Simulation summary

formula, space group, system, method, remark, result
formation of CH₃CHOH* and H* from CH₃CH₂OH* on the Mo(110) slab with EtCp preadsorbed at a surface density of 2.3 nm⁻², -, 1.75 nm² cell, rev-vdW-DF2, this method missed its lab check on clean surfaces' barriers; it binds differently on the clean surface; the clean surface's cell may differ in width, "E_TS(covered) − E_TS(clean), both relative to the gas phase 0.66 eV"
reaction Pt(MeCp)(CH3)3(g) + 9 (CH3)2NNH2(g) → Pt(s) + 9 CH3NCH2(g) + 9 HCN(g) + 17 H2(g), -, -, RPBE//rev-vdW-DF2, "this method missed its lab check, putting depositions too far uphill", "reaction energy without zero-point or thermal corrections 12.72 eV; thermodynamic driving force as ΔG of reaction at 200 °C, each gas at 1 bar -8.86 eV; thermodynamic driving force as ΔG of reaction at 300 °C, each gas at 1 bar -12.38 eV; thermodynamic driving force as ΔG of reaction at 400 °C, each gas at 1 bar -15.95 eV"
0.25 ML O(fcc)/Ir(111)-(2×2), -, "surface Ir atom (bonded to 9 Ir, and to Br of the adsorbate; 1.2 Å below the adsorbate-free surface's top heavy atom) beside adsorbed atomic Br, coverage 0.98 per nm²", PBEsol ΔSCF on r²SCAN+rVV10 geometries, -, Ir 4f7/2 core-level binding energy relative to E_F (calibrated against one experimental peak) 60.53 eV; ΔE_B(Ir 4f7/2) relative to the substrate line -0.28 eV
pristine (0001) facet of β-phase Si₃N₄, -, "F atom (bonded to Si of the surface) of reacted SiF4 (split into F3Si (on N and Si) and F (on Si)), coverage 0.67 per nm²", r²SCAN on r²SCAN+rVV10 geometries, "the surface is metastable, as it has a lower form; other products may be lower", initial-state Bader charge of F (no core hole) -0.84 e; Bader charge of F with the core hole (hole charge included) -0.02 e; increase in the adsorbate's Bader electron population with the core hole (an overestimate of the charge transfer) 0.17
cubic carbon, Fd3̄m, "interstitial Pt (Ptᵢ) diffusion, path: the lowest for long-range travel, charge 0", HSE06, -, diffusion barrier 4.76 eV
diamond-cubic germanium, -, "Vac_Ge–Fᵢ, at the measured lattice, charge +1, Cs symmetry, local vibrational mode: the only one, mainly a stretch of Ge-F", r²SCAN, a nearby empty level may soften the modes too much; the cell may be too small; may depend on the cell's size and k-points, harmonic wavenumber ν̃ 488 cm-1
"HI* → H* + I* on mixed Al/Ir-terminated IrAl(110), I-precovered at 4.9 per nm²", -, 1.02 nm² cell, optB88-vdW//rev-vdW-DF2, the same calculation in rev-vdW-DF2 missed its lab check on clean surfaces' barriers; any barrier to entering the layer is left out, saddle-point energy with respect to the gaseous reactant -0.42 eV
"(0001)-oriented SiO₂ in the α-quartz phase with an uncovered, siloxane-bridged surface", -, "reaction SiH(NMe2)3 → SiH(NMe2)2* + NMe2* (dissociative adsorption), 1.44 nm² cell", RPBE//r²SCAN+rVV10, r2SCAN+rVV10 missed its lab check on barriers; may be largely strain, E_act (adsorbed reactants → TS) 4.40 eV; E_TS relative to the separated reactants 4.76 eV; overall activation energy (maximum energy increase from any state to any later state) 4.76 eV
gaseous Mn(O2CH)2, -, name: bis(formato)manganese, CCSD(T)//ωB97X-D3(BJ), not checked against measurements; a ground state's spin is unsure, electron affinity E(optimized neutral) − E(optimized anion) 0.57 eV; vertical detachment energy of the anion 1.74 eV
4H-silicon carbide, -, "complex of a C-on-Si antisite defect and a vanadium-on-Si substitution, 4H polytype, charge -1, spin 1, on the quasi-cubic site of Si and the quasi-cubic site of Si, about C1 symmetry, nucleus: Si with 4 C at 1.83 to 1.90 Å, 3.13 Å from the atom with the most spin", DD-PBE0 on HSE06 geometries, -, local spin population from Voronoi analysis 0.011 electrons
In solute atom in the Σ9 (114)/[11̄0] symmetric tilt GB of face-centred cubic Cu, -, one solute atom per 1.08 nm², PBEsol, only its sign in r2SCAN was checked against measurements, "free-surface minus interface segregation energy per solute atom (Rice-Wang, negative = embrittling), with the most stable site on either fracture surface -0.69 eV"
a single P adatom on monolayer MoTe2, -, -, transition-state theory on r²SCAN+rVV10, this method missed its lab check on barriers, Γ_hop per path in the easiest direction at 25 °C 9e+06 s⁻¹; Γ_hop per path in the easiest direction at 100 °C 9e+07 s⁻¹; Γ_hop per path in the easiest direction at 250 °C 1.2e+09 s⁻¹; Γ_hop per path in the easiest direction at 400 °C 5.3e+09 s⁻¹
pristine GaAs(110) surface with +1.5% strain applied in the surface plane, -, "reaction PH3(g) → PH2* + H* (dissociative adsorption; PH2 goes to the Ga atom and H to the As atom) at two bonded surface atoms (bare Ga and bare As), 1.39 nm² cell", HSE06-D3(BJ)//r²SCAN+rVV10, r2SCAN+rVV10 missed its lab check on barriers, "barrier height referenced to the adsorbed state 1.39 eV; transition state energy with respect to the isolated reactants 0.43 eV; reverse barrier height E_b,rev 1.18 eV"
cubic ruthenium aluminide, Pm3̄m, "Br at a vacancy trap on the Al sublattice, Br next to 8 Ru and 6 Al, including the vacancy's formation, Br taken from Br2 gas, removed Al referred to the pure element", r²SCAN, not checked against measurements, heat of solution without zero-point correction 4.31 eV; ZPE-corrected solution energy 4.34 eV
reaction WOF4* + Si* → WOF3* + SiF* on Si-terminated tetragonal WSi2(112) precovered with 12.9 O per nm², -, 1.24 nm² cell, harmonic transition-state theory on RPBE//rev-vdW-DF2, "the surface itself rearranges; the layer rearranges into a higher form than its reference, and a lower one may exist; the barrier may be too high, as the path starts above the reactants' lowest state; may include a further rebuilding of the surface", log10 of the reverse reaction rate per site in s⁻¹ at unit coverages and 300 °C -1.1
amorphous GaZnO_x (Ga/Zn = 1/1), -, "Zn atom (bonded to 4 O; 2.98 Å from the defect) at interstitial H (charge -1; as H on metal; nearest metals Ga at 1.6 Å, Zn at 2.1 Å, Ga at 2.9 Å, Zn at 3.0 Å and Zn at 3.3 Å)", HSE06 on r²SCAN geometries, such values missed their lab check; a learned potential made the glass; usually not the lowest form at this charge, nuclear quadrupole coupling constant C_Q of ⁶⁷Zn 16.8 MHz
clean Si(100)-p(2×2) (buckled dimers) + 10.2 Cl/nm², -, "one impact of a neutral 35 eV Ar atom, incident along the normal, aimed at a point 0.1 Å from the highest Si atom, on a line that passes 1.85 Å from Cl 1.0 Å above the top and 0.10 Å from Si at the top, slab at 0 K, depths below the host's highest atom, negative above it", r²SCAN molecular dynamics, "one trajectory, not a mean", nearest-neighbor distance d_NN of the projectile at 43.4 fs 2.36 angstrom; nearest-neighbor distance d_NN of the projectile at 75.1 fs 2.76 angstrom; nearest-neighbor distance d_NN of the projectile at 102.1 fs 3.34 angstrom; nearest-neighbor distance d_NN of the projectile at 129.1 fs 4.02 angstrom
alpha-Al2O3, R-3c, "Cl on O's site next to F on O's site, charge -1, spin 1/2, about C1 symmetry, nucleus: Cl with 4 Al at 2.20 to 2.43 Å and 1 F at 2.37 Å, part of the defect, 2.43 Å from the atom with the most spin", r²SCAN on HSE06 geometries, this charge is never the stable one, C_Q(³⁵Cl) 15.2 MHz; local spin population from Voronoi analysis 0.024 electrons
a-In–Ga–Zn–O with cation ratio In:Ga:Zn = 1:4:1, -, "O atom (bonded to 1 In, 1 Ga and 1 Zn; 2.74 Å from the defect) at an O vacancy holding one H (charge +1; as H on metal; the missing O was bonded to 1 In, 1 Ga and 1 Zn; nearest metals Ga at 1.9 Å, In at 2.1 Å, Zn at 2.2 Å, Ga at 3.5 Å and Zn at 3.6 Å)", r²SCAN, such values missed their lab check; a learned potential made the glass, electric quadrupole coupling constant C_Q of the O-17 nucleus 4.88 MHz; asymmetry parameter η of the electric field gradient tensor 0.66
orthorhombic titanium disilicide, Fddd, "suspended 0.43 nm diameter [001]-oriented nanowire, with a the shortest axis and c the longest, 9 atoms per repeat, as Ti3Si6", PBEsol on rescaled r²SCAN geometries, not checked against measurements; partly reconstructed from the ideal cut, "formation energy per atom relative to the parent bulk crystal at 0 K 1.685 eV/atom; energy relative to bulk, normalised to the nominal surface area (T = 0 K) 2.11 J/m²"
baddeleyite (zirconium dioxide), -, "Si_Zr–Fᵢ, charge -1, C1 symmetry, local vibrational mode: the highest of 4, shared by the defect's Si and F", r²SCAN, "its lab check passed, but had no case like this", ²⁸Si→³⁰Si isotope shift of the harmonic frequency for the defect's Si atom -16.2 cm-1; harmonic isotopic shift on replacing ¹⁶O with ¹⁸O at a site 1.60 Å from the defect's Si -7.7 cm-1
cubic yttria, -, "Sn_Y defect, charge -2, spin 1/2, on the Y site with 6 O at a mean 2.28 Å, about C3 symmetry, nucleus: O with 4 Y at 2.25 to 2.29 Å, 3.83 Å from the atom with the most spin, mean of 3 alike", HSE06, this charge is never the stable one, N_p↑ − N_p↓ in the atom's PAW sphere 0.011 electrons
CH₃ adsorbed on Si-terminated NbSi₂(101̄2) precovered with 3.9 Cl per nm², -, 1.53 nm² cell, rev-vdW-DF2, -, total net Bader charge summed over the adsorbate atoms -0.62 e; change in surface work function after adsorption -0.06 eV; highest harmonic wavenumber of the adsorbate 3022 cm-1
an As vacancy with added H near the interface of Al2O3 on As-terminated In0.5Ga0.5As(001), -, "1.1 Å into the In0.5Ga0.5As from interface 1, the upper As-terminated (001) face of In0.5Ga0.5As against Al2O3", HSE06, one site in one model; its depth differs with its charge, "net spin polarization N↑ − N↓ in charge state 0 0.00 μ_B; nearest-neighbor distance of the H atom, to Al, charge state 0 1.574 angstrom; IAO atomic charge of H for the defect in charge state 0 -0.23 e"